First-principles data

According to r²SCAN, a C-for-Al substitution in aluminum nitride (AlN) (charge state +1) has a shortest C–N interatomic distance of 1.57 Å, a spring constant for stretching between carbon and the closest nitrogen atom of 2.0 eV/Å², a distance from C to each of its 2nd to 4th closest N neighbours of 1.59 Å and a radial force constant kr between C and each of the 2nd to 4th closest neighbouring N atoms of 0.4 eV/Å².